Calculated properties

* 4H-SiC (P63mc), C on Si's site next to a vacancy of Si, 4H polytype, charge -1, spin 3/2, on the hexagonal site of Si and the quasi-cubic site of Si, about Cs symmetry, nucleus: C with 1 C at 1.69 Å and 3 Si at 1.93 to 1.94 Å, 2.73 Å from the atom with the most spin: HSE06 smallest-magnitude principal value of the ¹³C hyperfine tensor 10.7 MHz, ¹³C hyperfine principal value A2 (intermediate in magnitude) 12.3 MHz, largest-magnitude principal component of the carbon-13 HFC tensor 13.9 MHz, core-polarization contribution to the ¹³C isotropic hyperfine coupling constant -2.49 MHz
* C (Fd-3m), Cu on C's site, charge 0, spin 3/2, about Td symmetry, nucleus: C with 4 C at 1.50 to 1.55 Å, 2.56 Å from the atom with the most spin, mean of 12 alike: HSE06 smallest-magnitude principal value of the ¹³C hyperfine tensor -1.92 MHz, ¹³C hyperfine principal value A2 (intermediate in magnitude) -4.16 MHz, largest-magnitude principal component of the carbon-13 HFC tensor -4.91 MHz, core-polarization contribution to the ¹³C isotropic hyperfine coupling constant 0.06 MHz